At the DFT (LDA) level, Ge substituting for Bi in Sr4Bi3 (I-43d) (8.33% Ge) shows a lattice constant a of 9.873 Å, a mean distance from the doped site to its 8 nearest neighbours of 3.393 Å and a change in volume per atom of -1.063 %.
According to rev-vdW-DF2, a neutral Se antisite on the S site (Se_S) (site 1 of 6) in trigonal TiMoS3Se (P3m1) (36-site supercell) has a density of states within about 0.4 eV of the Fermi level of 0.280 states/eV per atom.
At the DFT-PBEsol level, the (110) surface of beta-HgS (F-43m) (16.7 Å film) shows a surface energy of 0.25 J/m².
According to HSEsol, the (110) tetragonal ScAlN2 surface (P4/mmm) (thickness t = 6.4 Å) has a calculated band gap of 2.35 eV.
According to PET-MAD-S 1.6 (machine-learned potential), a neutral Ge antisite on the Si site (Ge_Si) (site 3 of 13) in monoclinic GeSi13 (Cm) (42-site supercell, μ_Si at the Si-rich limit) has a defect formation energy of 0.00 eV.
In the lab, SiC (F-43m) shows a band gap of 2.4 eV (3C, indirect). According to MS2, 3C-silicon carbide has a calculated band gap of 1.67 eV.
At the SevenNet-0 (machine-learned potential) level, orthorhombic CoNi2Si6 (Immm) shows a volume of 13.2 Å³ per atom.
At the DFT-HSE06 level, a neutral Ge antisite on the Sb site (Ge_Sb) (site 2 of 2) in a sheet of GeSb2Se4 (28-site supercell) (remark: doubtful) shows a net spin moment of the cell of 1 μB.
At the DFT-r2SCAN level, a sheet of 1T-HfS2 (P-3m1) (2 layers) shows an ionization potential of 6.64 eV.
At the rev-vdW-DF2 level, monoclinic HfZr2TiSe8 (P2/m) shows a density of states within about 0.4 eV of the Fermi level of 0.230 states/eV per atom.
At the DFT-PBEsol level, the (110) surface plane of tetragonal niobium phosphide (NbP) (I4_1md) (thickness t = 4.7 Å) shows a work function of 4.76 eV.
At the DFT-r2SCAN level, the (100) surface of HfO2 (Pca21) (5.2 Å film) (remark: doubtful: it includes the strain energy of another functional's geometry) shows a surface energy of 1.47 J/m².
At the DFT-PBE level, the (100) tetragonal LiLaTiO4 surface (P4/nmm) (thickness t = 5.6 Å) shows a mean distance to the nearest neighbour of 2.000 Å, a distance between the film's outermost nuclei of 4.385 Å and a shortest distance between two atoms of 1.760 Å.
At the DFT-PBEsol level, the (110) surface of TiNbGe4 (F222) (4.3 Å film) shows a surface energy of 1.51 J/m².
At the rVV10 level, monoclinic WTiMo2Te8 (Cm) shows a lattice constant a of 7.299 Å, a lattice constant b of 28.08 Å and a lattice constant c of 3.632 Å.
At the PBE+D3(BJ) level, a neutral Se interstitial in MoSSe (P-6m2) (36-atom cell) shows a largest shift of a host atom of 1.581 Å.
At the DFT-PBE level, Au2AgPd5In2 (Pm) shows a volume of 17.5 Å³ per atom.
According to DFT-PBE, a Ga atom occupying an Al lattice site (Ga_Al) (site 1 of 3) in trigonal InAlN2 (P3m1) (site fraction 1/9) has a substitution energy of 1.66 eV.
According to optB88-vdW, the (010) monoclinic TaNbAl6 surface (C2/m) (thickness t = 7.7 Å) has a density of states within about 0.2 eV of the Fermi level of 0.599 states/eV per atom.
At the DFT-PBE level, an O atom occupying a N lattice site (O_N) (site 5 of 5) in trigonal ZrNb5CN5 (P3m1) (O doping level: 20%) shows a density of states within about 0.4 eV of the Fermi level of 0.302 states/eV per atom.
According to DFT-PBEsol, the (010) surface of Mg4ZnO5 (Immm) (4.2 Å film) has an electron affinity of 2.38 eV.
At the HSE06@PBE level, the (10-10) surface of Cd5MgS5Se (P31m) (6.2 Å film) shows a calculated band gap of 3.05 eV.
According to vdW-DF-cx, the (0001) hexagonal Mn3Ir surface (P6_3/mmc) (thickness t = 8.0 Å) (remark: doubtful) has a work function of 5.16 eV.
According to DFT-PBEsol, the (110) Heusler FeCo2In surface (Fm-3m) (thickness t = 8.3 Å) has a work function of 4.63 eV.
According to r²SCAN+rVV10, an atomically thin sheet of monoclinic Sn2PtS3Se3 (Cm) (2L) has a cleavage energy of 0.30 J/m².
At the AM05 level, Bi substituting for Sn in rock-salt SnP (Fm-3m) (1 in 16) (remark: doubtful: it includes the strain energy of another functional's geometry) shows a substitution energy of 0.35 eV.
At the MACE-MPA-0 (machine-learned potential) level, a neutral vacancy on the Si sublattice (V_Si) in trigonal Ti3Co3GeSi2 (P31m) (27-atom supercell, elemental reference states) shows a defect formation energy of 3.60 eV.
According to rSCAN, the (001) surface plane of monoclinic hafnium silicate (HfSiO4) (P2_1/c) (thickness t = 10.0 Å) has an ionization potential of 6.23 eV.
At the PET-MAD-S 1.6 (machine-learned potential) level, the (10-10) wurtzite gallium nitride surface (thickness t = 8.3 Å) shows a surface energy of 1.83 J/m².
According to WC, a Zr atom occupying an Y lattice site (Zr_Y) in tetragonal YCoGa5 (P4/mmm) (site fraction 1/4) (remark: doubtful: it includes the strain energy of another functional's geometry) has a substitution energy of 0.28 eV.
In the lab, NaCl (Fm-3m) shows a band gap of 8.97 eV. According to HSE06@PBE, B1 sodium chloride has a calculated band gap of 6.30 eV.
At the DFT-r2SCAN level, tetragonal PdPb2 (I4/mcm) shows a density of states within about 0.4 eV of the Fermi level of 0.455 states/eV per atom.